Ta2VPt3 (Pmma) by DFT-r2SCAN -> maximum integrated spin magnetization within an atomic sphere 1.67 Bohr magnetons
RaPdCl5 (Immm) by r2SCAN+rVV10 -> maximum integrated spin magnetization within an atomic sphere 0.20 Bohr magnetons
NiPt8 (I4/mmm) by DFT-r2SCAN -> maximum integrated spin magnetization within an atomic sphere 1.19 Bohr magnetons, energy of the lowest competing magnetic order relative to the lowest altermagnetic order -28 meV per magnetic atom
CoSnTeO6 (P-31c) by r2SCAN+U -> maximum integrated spin magnetization within an atomic sphere 2.68 Bohr magnetons, average spin splitting in the highest 1 eV of occupied states 0.013 eV, avg. spin splitting (CBM to CBM + 1 eV) 0.003 eV, energy of the lowest competing magnetic order relative to the lowest altermagnetic order 1.6 meV per magnetic atom
Y5V2O12 (C2/m) by r2SCAN+U -> maximum integrated spin magnetization within an atomic sphere 0.42 Bohr magnetons
GdPS (Pnma) by DFT-r2SCAN -> maximum integrated spin magnetization within an atomic sphere 6.99 Bohr magnetons, energy of the lowest competing magnetic order relative to the lowest altermagnetic order -3.1 meV per magnetic atom
Sc6AgAl3 (P21/m) by DFT-r2SCAN -> maximum integrated spin magnetization within an atomic sphere 0.30 Bohr magnetons
CsMnIn2Br5 (I4/mcm) by r2SCAN+U+rVV10 -> maximum integrated spin magnetization within an atomic sphere 4.40 Bohr magnetons
C14H12MnN2O6 (P2_1/c) by r2SCAN+rVV10 -> maximum integrated spin magnetization within an atomic sphere 4.18 Bohr magnetons, average spin splitting in the highest 1 eV of occupied states 0.003 eV, avg. spin splitting (CBM to CBM + 1 eV) 0.010 eV, energy of the lowest competing magnetic order relative to the lowest altermagnetic order -0.2 meV per magnetic atom
InCr3S5 (C2/m) by DFT-r2SCAN -> maximum integrated spin magnetization within an atomic sphere 2.76 Bohr magnetons
Cs4PtP2 (R-3m) by r2SCAN+rVV10 -> maximum integrated spin magnetization within an atomic sphere 0.46 Bohr magnetons
2Ha-TaSe2 by r2SCAN+rVV10 -> maximum integrated spin magnetization within an atomic sphere 0.39 Bohr magnetons
Mn2FeIr9 (P4/mmm) by DFT-r2SCAN -> maximum integrated spin magnetization within an atomic sphere 3.43 Bohr magnetons
Ti8MnSi2 (Immm) by DFT-r2SCAN -> maximum integrated spin magnetization within an atomic sphere 0.74 Bohr magnetons
GaV2O5 (C2/c) by r2SCAN+U -> maximum integrated spin magnetization within an atomic sphere 1.42 Bohr magnetons, average spin splitting in the highest 1 eV of occupied states 0.094 eV, avg. spin splitting (CBM to CBM + 1 eV) 0.077 eV, energy of the lowest competing magnetic order relative to the lowest altermagnetic order 3.5 meV per magnetic atom
Am(OH)2Cl (P2_1/m) by DFT-r2SCAN -> maximum integrated spin magnetization within an atomic sphere 5.52 Bohr magnetons
EuNiSi2 (Cmcm) by DFT-r2SCAN -> maximum integrated spin magnetization within an atomic sphere 6.65 Bohr magnetons
YSc3Mg3 (P6_3/m) by DFT-r2SCAN -> maximum integrated spin magnetization within an atomic sphere 0.41 Bohr magnetons
MoOBr3 (P21/c) by r2SCAN+U+rVV10 -> maximum integrated spin magnetization within an atomic sphere 0.44 Bohr magnetons, average spin splitting in the highest 1 eV of occupied states 0.018 eV, avg. spin splitting (CBM to CBM + 1 eV) 0.004 eV, energy of the lowest competing magnetic order relative to the lowest altermagnetic order 0.3 meV per magnetic atom
FrCuGaF6 (Imma) by DFT-r2SCAN -> maximum integrated spin magnetization within an atomic sphere 0.77 Bohr magnetons, average spin splitting in the highest 1 eV of occupied states 0.011 eV, avg. spin splitting (CBM to CBM + 1 eV) 0.010 eV, energy of the lowest competing magnetic order relative to the lowest altermagnetic order -0.2 meV per magnetic atom
Y2FeAl4Ge2 (I4/mmm) by DFT-r2SCAN -> maximum integrated spin magnetization within an atomic sphere 1.18 Bohr magnetons
YScCoRu (F-43m) by DFT-r2SCAN -> maximum integrated spin magnetization within an atomic sphere 1.45 Bohr magnetons
ZrMnRh4Zn2 (P4/mmm) by DFT-r2SCAN -> maximum integrated spin magnetization within an atomic sphere 3.86 Bohr magnetons
LuAm2TaO6 (P2_1/c) by DFT-r2SCAN -> maximum integrated spin magnetization within an atomic sphere 6.11 Bohr magnetons, energy of the lowest competing magnetic order relative to the lowest altermagnetic order -13 meV per magnetic atom